{"formula": "tetragonal rutile SnO2", "case": "Ru dopant on a Sn site, total magnetic moment 3 μB for q = +1 and 2 μB for q = 0", "xc": "HISS", "remark": "this method missed its lab check", "donor level (0/+) above Ev [eV]": 1.68, "donor level (0/+) below Ec [eV]": 2.37}
{"formula": "fluorinated α-Al2O3(0001), with 15.3 F per nm²", "case": "reaction Al* + F* + NH3(g) → Al(NH2)* + HF(g) at a top Al atom (originally bonded to 3 O and 3 F), 1.37 nm² cell", "xc": "rev-vdW-DF2//r2SCAN+rVV10", "remark": "not checked against measurements", "reaction energy of the ligand's uptake [eV]": 0.72}
{"formula": "inward diffusion of O at the TiN(100) surface", "case": "1.4 O atoms/nm², from its most stable site on the surface to that up to 2.15 Å deep", "xc": "rev-vdW-DF2", "remark": "not checked against measurements", "overall ΔE‡ (no ZPE correction) [eV]": 3.25, "ZPE-corrected barrier minus uncorrected barrier [eV]": -0.01, "pre-exp. factor (300 °C) [s⁻¹]": 2.6e+12}
{"formula": "fluorinated monoclinic HfO2(001), with 7.6 bridging F per nm²", "case": "surface Hf atom (bonded to 4 O and 2 F, and to N of the adsorbate; 1.0 Å below the adsorbate-free surface's top heavy atom) beside intact adsorbed N2H4, coverage 0.95 per nm²", "xc": "r2SCAN+rVV10", "remark": "one of several forms of this termination; the surface is metastable, as it has a lower form", "minimum bond distance r_min(Hf–O) [Å]": 1.94, "d_max(Hf–O) [Å]": 2.23, "minimum bond distance r_min(Hf–F) [Å]": 2.09, "d_max(Hf–F) [Å]": 2.16, "r(Hf_surf–N_ads) [Å]": 2.41}
{"formula": "amorphous Ga-Zn oxide (Ga:Zn = 2:1)", "case": "O atom (bonded to 2 Ga and 1 Zn at 1.81 to 2.09 Å), defect-free, quenched sample 3", "xc": "HSE06 on r2SCAN geometries", "remark": "such values missed their lab check; a learned potential made the glass", "oxygen-17 quadrupolar coupling C_Q [MHz]": 6.05}
{"formula": "CoSi2", "sg": "Fm-3m", "case": "antisite mixing between the sublattices, S = 0.50 on a scale from 0 (random) to 1 (ordered), ferromagnetic start, static atoms, directional average, majority and minority spin currents in parallel", "xc": "LDA + Kubo-Greenwood on PBEsol geometries", "remark": "not checked against measurements; spin mixing could raise it; the lattice partly rebuilt itself on relaxing; a cell changed shape, which a film might not allow; not fully relaxed", "ρ0 [μΩ cm]": 185}
{"formula": "the gas-phase protolysis YCl3 + HI → YCl2I + HCl", "xc": "collision-limit rate theory on ωB97M-V//ωB97X-D3(BJ)", "remark": "this method missed its lab check on rates; no saddle was found, and the real rate may be far lower", "log10 of an upper limit on the rate constant (cm³ molecule⁻¹ s⁻¹) at 100 °C in the high-pressure limit": -10.5, "log10 of an upper limit on the rate constant (cm³ molecule⁻¹ s⁻¹) at 200 °C in the high-pressure limit": -10.2, "log10 of an upper limit on the rate constant (cm³ molecule⁻¹ s⁻¹) at 300 °C in the high-pressure limit": -10.1, "log10 of an upper limit on the rate constant (cm³ molecule⁻¹ s⁻¹) at 400 °C in the high-pressure limit": -9.9}
{"formula": "6-atom Zn cluster adsorbed on Si(111) whose top Si atoms each carry one CH3", "case": "minimum-energy configuration found, non-reacted with the surface", "xc": "rev-vdW-DF2", "remark": "the same calculation in r2SCAN+rVV10 missed its lab check; may include a change of the surface itself; a larger cell may hold a lower, longer shape", "island binding energy per atom with respect to well-separated adatoms (> 0 if bound) [eV]": 0.16, "adatom detachment energy (one atom, final state an isolated adatom) [eV]": 0.22, "per-atom energy with the bulk metal as zero [eV]": 0.85, "Eb = (E_slab + n E_atom − E_cluster/slab)/n [eV]": 0.25, "fragmentation energy into adsorbed clusters of 4 and 2 atoms [eV]": 0.32, "fragmentation energy into adsorbed clusters of 3 and 3 atoms [eV]": 0.54}
{"formula": "α-cristobalite SiO2(101) slab with 4.9 single Si–OH groups per square nanometer of surface", "case": "reaction In-O-H* + Ti(OMe)4 → In-O-Ti(OMe)3* + MeOH (next cycle's ligand exchange; following O-H* + InMe3 → O-InMe2* + CH4 and then O-InMe2* + H2O → O-InMe(OH)* + CH4 and then O-InMe(OH)* + H2O → O-In(OH)2* + CH4; the grafted In is bonded to one O and one OH of the surface), lateral cell size 1.63 nm²", "xc": "r2SCAN+rVV10", "remark": "the starting surface has a lower form", "vacuum-referenced highest occupied level of the unreacted slab [eV]": -7.62, "slab ε_LUMO referenced to the vacuum level (before reaction) [eV]": -2.60, "outward dipole change Δμ per cell (TS − initial surface) [e Å]": 0.00}
{"formula": "Ru2Al3", "sg": "I4/mmm", "case": "vacancy–C complex (Va_{Ru}–C_{i})", "xc": "DFT (PBEsol)", "remark": "not checked against measurements; a lower pair with a displaced host atom isn't counted; only metastable, as the same atoms are lower as a pair", "formation energy above that of the most favorable C site, at the Ru-rich extreme where the formation energy of a native defect falls to zero [eV]": 3.83, "formation energy above that of the most favorable C site, at the Al-rich extreme where the formation energy of a native defect falls to zero [eV]": 1.00, "formation energy relative to the most stable C site, at the midpoint of the chemical potential range [eV]": 2.09}
{"formula": "cation–anion codoped Pca2₁ HfO2 (Sc on 6.25% of cation sites, H on 3.12% of anion sites)", "case": "unstressed, disorder represented by a single Hf30Sc2O62H2 quasirandom cell", "xc": "DFT (PBEsol)", "remark": "not checked against measurements", "a-axis length [Å]": 5.218, "b-axis length [Å]": 5.015, "lattice parameter c [Å]": 5.045}
{"formula": "pristine (010) facet of β-phase Ga2O3", "case": "C atom (bonded to H, O and 2 C) of intact adsorbed iPrOH, adsorbed at a surface density of 0.73 × 10¹⁴ per cm²", "xc": "HSE06 ΔSCF on r2SCAN+rVV10 geometries", "remark": "its lab check passed, but had no case like this; the surface is metastable, as it has a lower form", "C 1s binding energy (referenced to the vacuum level of the adsorbate-free surface, calibrated to one measured line) [eV]": 292.72}
{"formula": "Zr-site-substituted SrZrO3 in the perovskite structure (1 Ge per 8 f.u.)", "case": "stress-free P-1 crystal, a ≤ b ≤ c along the pseudocubic cell edges", "xc": "PBEsol on r2SCAN+rVV10 geometries", "remark": "not checked against measurements", "avg. Sr Born effective charge (BEC, aa component) [e]": 2.50, "mean Born charge of strontium in the b direction [e]": 2.53, "mean cc component of the Born effective charge tensor of Sr [e]": 2.53, "avg. Zr Born effective charge (BEC, aa component) [e]": 5.88, "mean Born charge of zirconium in the b direction [e]": 5.88, "mean cc component of the Born effective charge tensor of Zr [e]": 5.88}
{"formula": "gaseous SnH2(OMe)2", "case": "name: dihydridodimethoxotin", "xc": "G0W0@ωB97X-D3(BJ)//ωB97X-D3(BJ)", "remark": "not checked against measurements", "binding energy of occupied level 2, counted from the highest, with levels of like energy grouped [eV]": 10.8, "binding energy of occupied level 3, counted from the highest, with levels of like energy grouped [eV]": 11.4, "binding energy of occupied level 4, counted from the highest, with levels of like energy grouped [eV]": 12.5, "binding energy of occupied level 5, counted from the highest, with levels of like energy grouped [eV]": 13.9, "binding energy of occupied level 6, counted from the highest, with levels of like energy grouped [eV]": 15.0, "binding energy of occupied level 7, counted from the highest, with levels of like energy grouped [eV]": 15.1}
{"formula": "IrAl", "sg": "Pm-3m", "case": "Ar bound to the Al vacancy", "xc": "PBEsol on rescaled r2SCAN geometries", "remark": "not checked against measurements; the real crystal is probably full of vacancies, unlike this ideal one; the small cell strains the interstitial, raising its energy", "common logarithm of the vacancy content per matrix atom that puts half of the Ar in Ar–vacancy complexes at 100 °C": -98.9, "common logarithm of the vacancy content per matrix atom that puts half of the Ar in Ar–vacancy complexes at 400 °C": -54.6, "common logarithm of the vacancy content per matrix atom that puts half of the Ar in Ar–vacancy complexes at 800 °C": -34.0}
{"formula": "adsorbed Si3H8 → adsorbed SiH3SiHSiH3 + adsorbed H on Ni/Si-terminated NiSi(111) bearing 1.3 iPr-amd ligands per nm²", "case": "1.54 nm² cell, iPr-amd: N,N'-diisopropylacetamidinate", "xc": "rev-vdW-DF2", "remark": "this method missed its lab check on clean surfaces' barriers; a lower path, on which other bonds change too, may exist", "transition-state level on the energy profile, with the gas-phase reactant as zero [eV]": -0.06}
{"formula": "(0001) surface of β-Si3N4 with OH and NH coverages of 6.0 and 6.0 nm⁻²", "case": "ordered monolayer of the silanetriol C11H24O3Si (O-H* + R-Si(OH)3 → O-Si(OH)2R* + H2O, R = undec-10-enyl)", "xc": "r2SCAN+rVV10 on rev-vdW-DF2 geometries", "remark": "not checked against measurements; the silanes aren't cross-linked; the uncoated surface has a lower, rebuilt form; a small difference, which magnifies errors", "reaction energy ΔEr per molecule inserted into the monolayer (from 2.00 to 4.00 molecules/nm², negative if downhill) [eV]": -0.7}
{"formula": "gaseous NF2Br", "case": "name: bromodifluoroamine", "xc": "binary-encounter-Bethe (BEB) theory on G0W0 levels//ωB97X-D3(BJ)", "remark": "not checked against measurements", "electron-impact ionisation rate coefficient for Maxwellian electrons at kT = 2 eV [m³/s]": 9.3e-17, "electron-impact ionisation rate coefficient for Maxwellian electrons at kT = 3 eV [m³/s]": 9.5e-16, "electron-impact ionisation rate coefficient for Maxwellian electrons at kT = 5 eV [m³/s]": 7.4e-15, "electron-impact ionisation rate coefficient for Maxwellian electrons at kT = 10 eV [m³/s]": 4.4e-14}
{"formula": "4H-SiC", "sg": "P63mc", "case": "H–Cl complex (H_{i}–Cl_{C}), at the h site of C, total magnetic moment 1 μ_B for q = +1 and 0 μ_B for q = 0, metastable configuration for q = +1", "xc": "HISS", "remark": "such values missed their lab check", "vertical emission energy for radiative electron capture at charge state +1 [eV]": 0.31, "optical ionization energy (vertical) for electron detrapping from charge 0 [eV]": 1.31, "vertical photoluminescence energy for hole capture at charge 0 [eV]": 2.38, "E_opt (vertical), hole photoionization to the valence band from charge +1 [eV]": 3.37}
{"formula": "zincblende CdTe", "case": "Cd-on-Te antisite defect, charge state 0", "xc": "DFT (r2SCAN)", "⟨q_Bader⟩ over 2 Cd atoms at 4.7 Å from the defect centre [e]": 0.58, "⟨q_Bader⟩ over 2 Te atoms at 4.7 Å from the defect centre [e]": -0.60, "⟨q_Bader⟩ over 2 Cd atoms at 4.9 Å from the defect centre [e]": 0.59, "QTAIM charge of a single Te atom 5.5 Å away from the defect centre [e]": -0.61, "QTAIM charge of a single Cd atom 5.5 Å away from the defect centre [e]": 0.60}
{"formula": "Si2CN4", "sg": "Aea2", "case": "Ir dopant on a C site", "xc": "DD-RSH-CAM", "Ir–C nearest-neighbour bond length for charge -4 [Å]": 1.93, "displacement of Ir from the lattice site in charge state -4 [Å]": 1.82}
{"formula": "Al(C2H5)Cl2* → Al(C2H5)Cl* + Cl* step on a θ-CuAl2(101) slab with mixed Al/Cu termination", "xc": "rev-vdW-DF2", "remark": "this method puts whole depositions too far uphill", "reaction energy at infinite separation of the adsorbed species [eV]": 0.06}
{"formula": "amorphous indium gallium zinc oxide with an atomic ratio of In:Ga:Zn = 3:2:1", "case": "In atom (with a share of the trapped electrons; neighbours O at 2.13, 2.19 and 2.25 Å; nearest metal In at 2.90 Å; 4.35 Å from the defect) at interstitial H (charge -1; as a hydroxyl; nearest metals In at 2.6 Å, Zn at 2.6 Å, In at 2.7 Å, Ga at 2.8 Å and Ga at 3.0 Å)", "xc": "DFT (r2SCAN)", "remark": "such values missed their lab check, which had only other elements; a learned potential made the glass; it may ionize in a larger cell; metals trap two of the electrons, and in HSE06 such forms are almost never as stable as charge +1", "¹¹⁵In quadrupole coupling C_Q (eQV_zz/h) [MHz]": -313, "ηQ": 0.72}
{"formula": "amorphous In-Ga-Zn oxide (In:Ga:Zn = 4:1:1)", "case": "O atom (bonded to 2 In and 1 Zn; to 2 In, 1 Ga and 1 Zn without the defect; 3.16 Å from the defect) at interstitial H (charge +1; as a hydroxyl; nearest metals Ga at 2.7 Å, Ga at 2.7 Å, In at 2.8 Å, In at 2.8 Å and In at 3.0 Å)", "xc": "HSE06 on r2SCAN geometries", "remark": "such values missed their lab check; a learned potential made the glass", "oxygen-17 quadrupolar coupling C_Q [MHz]": 4.63}
{"formula": "O interstitial near the amorphous HfO2/amorphous Al2O3 interface", "case": "in amorphous HfO2, 3.1 Å away from interface 1, relaxed coordination 2 × Hf + 1 × O in charge state +2 and 3 × Hf in charge state -2", "xc": "DFT (r2SCAN)", "remark": "one site in one model; includes a wider rearrangement of the stack; the defect moves or rebonds away from this site; not converged with the cell's size; the same calculation in HSE06 missed its lab check", "effective correlation energy U for defect charge q = 0 [eV]": 1.10, "effective correlation energy U for defect charge q = -1 [eV]": -0.29}
{"formula": "ordered In0.25Al0.75P", "sg": "P-43m", "case": "Re dopant on an In site, alloy with an ordered atomic arrangement", "xc": "DFT (r2SCAN)", "Re–P nearest-neighbour bond length for charge -1 [Å]": 2.34, "displacement of Re from the lattice site in charge state -1 [Å]": 0.07}
{"formula": "WC", "sg": "P-6m2", "case": "Cd dopant on a W site", "xc": "PBEsol on r2SCAN geometries", "remark": "not checked against measurements", "dissolution energy of Cd with elemental bulk Cd and W as reference states [eV]": 6.11}
{"formula": "AlN(10-10) surface with one OH on every surface Al atom and one H on every surface N atom", "case": "etch step *Al + *OH + HCl(g) + H2O(g) → *Al-Cl + H2O(g) + H2O(g) (HCl turning OH into H2O, with H2O as the proton's relay), 0.93 nm² slab model", "xc": "HSE06-D3(BJ)//r2SCAN+rVV10", "remark": "the saddle covers only a later part of the step; the surface is metastable, as it has a lower form", "theoretical E_gap (thin slab, incl. surface states, TS) [eV]": 5.83}
{"formula": "Nb2N", "sg": "P-31m", "case": "interstitial Be atom", "xc": "RPBE on r2SCAN geometries", "remark": "not checked against measurements", "solution energy of Be relative to bulk Be [eV]": 1.94}
{"formula": "adsorbate-free Ir(111)", "case": "Sn atom (bonded to Ir of the surface) of intact adsorbed SnCl4, adsorbed at a surface density of 0.98 × 10¹⁴ per cm²", "xc": "r2SCAN ΔSCF on r2SCAN+rVV10 geometries", "remark": "its lab check passed, but had no case like this; partly dissociated, with a bond stretched by over 18%; its calibration, in a metal, may not carry over; at best metastable, as a reacted form is lower", "BE(Sn 3d5/2) relative to the Fermi edge with single-line experimental calibration [eV]": 485.23}
{"formula": "wz-Al0.67Sc0.33N:Zn,Ti with 8.33% Zn and 8.33% Ti as percentages of all cation sites", "case": "zero stress, one Al24Sc16Ti4Zn4N48 SQS supercell, coherent switching path through the planar layered-hexagonal structure", "xc": "DFT (r2SCAN)", "remark": "the same calculation in r2SCAN+rVV10 missed its lab check; real films switch at far lower fields", "intrinsic Ec from the steepest slope of the path (forward) [MV/cm]": 8.2, "ideal coercive field from the steepest point of the switching energy profile, backward [MV/cm]": 7.3}
{"formula": "amorphous InZnO_x (In/Zn = 1/5)", "case": "O atom (bonded to 4 Zn; 3.56 Å from the defect) at an O vacancy (charge 0; the missing O was bonded to 1 In and 3 Zn; nearest metals Zn at 1.5 Å, Zn at 2.0 Å, Zn at 2.4 Å, In at 2.5 Å and Zn at 3.1 Å)", "xc": "HSE06 on r2SCAN geometries", "remark": "such values missed their lab check; a learned potential made the glass", "oxygen-17 quadrupolar coupling C_Q [MHz]": -1.68}